DFT results

Within r2SCAN, FeBaAs2 (Imm2, #44) is found to have a maximum local magnetic moment of 2.96 μB, a saturation magnetisation μ_0M_s of 0.00 T and a min(E_non-FM) − EFM of -318 meV per magnetic atom.
AlMn3V2 (P-3m1, #164) was studied in r2SCAN, where its D_calc equals 6.00 g/cc, its E_hull (compound itself excluded from the hull) equals -20 meV per atom, its cohesive energy (E_coh) equals 4.10 eV/atom and its density of states at the Fermi level equals 0.34 per eV per atom.
Within r2SCAN, GdGaO2 (P2/m) is found to have a formation energy from the elements of -2.64 eV/atom.
FeCuO2 (I213, #199) was studied in r2SCAN+U, where its formation energy from the elements equals -1.08 eV/atom. In the lab, FeCuO2 (α) shows a formation enthalpy of -513 kJ/mol (298 K).
Al5Ca2F19 (C2/m, #12) was studied in HSE06, where its calculated electronic band gap equals 9.35 eV.
NiZrP (P-6m2, #187) was studied in r2SCAN+rVV10, where its atomic volume equals 14.6 A^3/atom.
Ta2O5 (I41/amd, #141) was studied in r2SCAN+rVV10, where its average discharge voltage to a 0.05 V cutoff vs. Li metal equals 0.82 V, its capacity for lithium uptake on discharge to 0.05 V equals 607 mAh/g and its relative volume change upon reaction with lithium down to 0.05 V equals 61 %.
Within r2SCAN+rVV10, IrSF (C2/m, #12) is found to have an atomic volume of 13.8 A^3/atom.